ωB97M-V/SMD//B3LYP-D4 predicts that the transition state in the aqueous oxidation of the Si-Si bond of Si(OH)3-SiH3 (a cluster model of silicon) by Cl2 (3 further explicit waters, etchant at 1 mol/L, one-step oxidation; at this point: 2 Si-Cl bonds form, Si-Si breaks and Cl-Cl breaks) has a Wiberg index of the scissile Si–Si bond to the leaving group of 0.64, an IAO charge on the central Si atom of 1.62 e, a charge of the departing Si atom in the intrinsic atomic orbital basis of 0.29 e and a forming-bond Si–Cl Wiberg index of 0.12.